First-principles data

When NiAlF<sub>5</sub> [C2/m] ((001)-plane biaxial strain: -1.6%) is calculated with PBEsol, the maximum first-shell Al–neighbour separation r<sub>max</sub> is 1.825 angstrom and the lattice strain perpendicular to the (001) planes is 0.340 %.
When La<sub>2</sub>AlInGeSi [Imm2] (-1.5% strain applied along the [100] axis) is calculated with PBEsol, the maximum first-shell Al–neighbour separation r<sub>max</sub> is 2.442 angstrom and the average lateral strain is 0.486 %.
When Al<sub>4</sub>GaP<sub>4</sub>Sb [Cm] ((001)-plane biaxial strain: -3%) is calculated with PBE, the maximum first-shell Al–neighbour separation r<sub>max</sub> is 2.631 angstrom and the lattice strain perpendicular to the (001) planes is 2.619 %.
We ran PBE on Li<sub>2</sub>GaAlO<sub>4</sub> [C2/m] ((001)-plane biaxial strain: -1%) and found that its maximum first-shell Al–neighbour separation r<sub>max</sub> is 1.950 angstrom and its lattice strain perpendicular to the (001) planes is 0.649 %.
When YInAl2N4 [Pmmm] (at 2.5 GPa) is calculated with PBEsol, the maximum first-shell Al–neighbour separation r<sub>max</sub> is 2.254 angstrom and the relative volume change is -1.215 %.
We ran PBE on InAl<sub>2</sub>P<sub>3</sub> [Cmc2<sub>1</sub>] ((001)-plane biaxial strain: -1.5%) and found that its maximum first-shell Al–neighbour separation r<sub>max</sub> is 2.392 angstrom and its lattice strain perpendicular to the (001) planes is 0.752 %.
When Al4P2AsSb [Pmm2] (at 3 GPa) is calculated with PBE, the maximum first-shell Al–neighbour separation r<sub>max</sub> is 2.606 angstrom and the relative volume change is -3.946 %.
We ran PBE on InAlO<sub>3</sub> [Cm] (-0.75% strain applied along the [001] axis) and found that its maximum first-shell Al–neighbour separation r<sub>max</sub> is 2.052 angstrom and its average lateral strain is 0.300 %.
We ran r2SCAN on Al<sub>2</sub>ZrO<sub>5</sub> [Cmcm] and found that its maximum first-shell Al–neighbour separation r<sub>max</sub> is 2.244 angstrom.
We ran PBEsol on ScGaAl2N4 [Pm] (+3% biaxial strain in the (010) plane) and found that its maximum first-shell Al–neighbour separation r<sub>max</sub> is 1.987 angstrom and its lattice strain perpendicular to the (010) planes is -1.890 %.
We ran PBEsol on GaAlNP [Pmm2] (-1.5% uniaxial strain along [100]) and found that its maximum first-shell Al–neighbour separation r<sub>max</sub> is 1.948 angstrom and its average lateral strain is 0.459 %.
When In2AlAs2Sb [Imm2] is calculated with r2SCAN, the maximum first-shell Al–neighbour separation r<sub>max</sub> is 2.655 angstrom.
We ran r2SCAN on CoNiAl<sub>2</sub> [P2<sub>1</sub>] (-2% strain applied along the [100] axis) and found that its maximum first-shell Al–neighbour separation r<sub>max</sub> is 2.875 angstrom and its average lateral strain is 0.555 %.
We ran PBE on Al6Ga2P7N [Cm] (+1.5% shear strain between [001] and [010]) (remark: doubtful: the result may have an error that comes from the set-up or the analysis) and found that its maximum first-shell Al–neighbour separation r<sub>max</sub> is 2.365 angstrom.
When CoCuAl [Pm] (at a pressure of 2.5 GPa) is calculated with PBE, the maximum first-shell Al–neighbour separation r<sub>max</sub> is 2.824 angstrom and the relative volume change is -1.716 %.
We ran PBE on Al<sub>2</sub>TaNbN<sub>4</sub>O<sub>2</sub> [P1] and found that its maximum first-shell Al–neighbour separation r<sub>max</sub> is 1.909 angstrom.